crystal & symmetry & functional & crystal density [g cm⁻³] & decomposition energy (negative if stable) [meV/atom] & energy of cohesion [eV per atom] & density of states at the Fermi level [per eV per atom] \\
\hline
HfTaZn4 & P-6m2 & r2SCAN & 11.21 & 26 & 3.57 & 0.47 \\
Cd6As & P4/mmm, tetragonal & r2SCAN+rVV10 & 8.00 & 77 & 1.55 & 0.32 \\